DFT results

- La7Ti8Sb8AsO48 in P3, (11-20)-oriented surface: DFT-r2SCAN surface energy 1.2 J/m^2
- Al3SbO7 in P-1, (-241)-oriented surface: DFT-r2SCAN surface energy 1.1 J/m^2
- Cu3TiTe4 in P-43m, (311) surface: r2SCAN+rVV10 surface energy 0.7 J/m^2
- copper(I) iodide in Pnma, (101)-oriented surface: r2SCAN+rVV10 surface energy 0.2 J/m^2
- Na5Cu5O6F2 in P21/m, (001)-oriented surface: DFT-r2SCAN surface energy 0.3 J/m^2
- elpasolite Cs2NaScBr6, (331)-oriented surface: r2SCAN+rVV10 (remark: perhaps lowered by a distortion) surface energy 0.3 J/m^2
- TiW2O6 in Pbcn, (210) surface: DFT-r2SCAN surface energy 1.2 J/m^2
- CdZnSn2N4 in Pc, (210)-oriented surface: r2SCAN+rVV10 (remark: may be polar) surface energy 1.4 J/m^2
- LiBi3O8 in Immm, (211)-oriented surface: r2SCAN+rVV10 surface energy 0.8 J/m^2
- RaSiSe3 in Pnma, (100)-oriented surface: DFT-r2SCAN surface energy 0.4 J/m^2
- Ta3Ru8Al5 in Pm-3m, (100)-oriented surface: DFT-r2SCAN surface energy 3.2 J/m^2
- TiTa2 in P42/mnm, (100)-oriented surface: DFT-r2SCAN surface energy 2.4 J/m^2
- GeH2TeO6 in P1, (001) surface: r2SCAN+rVV10 surface energy 0.4 J/m^2
- ditantalum boride in P-3m1, (01-11)-oriented surface: DFT-r2SCAN surface energy 2.7 J/m^2
- thallium nickelate in Pnma, (021)-oriented surface: DFT-r2SCAN surface energy 1.2 J/m^2
- Sb2SeS2 in C2/m, (401)-oriented surface: r2SCAN+rVV10 surface energy 0.2 J/m^2
- PdRuIr2Te8 in P21/m, (301)-oriented surface: r2SCAN+rVV10 surface energy 0.7 J/m^2
- RbScO2 in P63/mmc, (20-21) surface: r2SCAN+rVV10 (remark: may be polar) surface energy 0.9 J/m^2
- Na3SeS2 in P-62m, (10-11) surface: r2SCAN+rVV10 (remark: may be polar) surface energy 0.5 J/m^2
- YRu5Al7 in Imm2, (103)-oriented surface: DFT-PBEsol surface energy 2.0 J/m^2
- Ca2MgSeS2 in P3m1, (01-13)-oriented surface: DFT-r2SCAN surface energy 0.6 J/m^2
- LiMg4GaF12 in I41md, (110)-oriented surface: DFT-r2SCAN surface energy 0.8 J/m^2
- PtGaSi in F-43m, (110) surface: DFT-r2SCAN surface energy 1.2 J/m^2
- Sc3Ag2Zn2 in I4mm, (001)-oriented surface: DFT-r2SCAN surface energy 1.4 J/m^2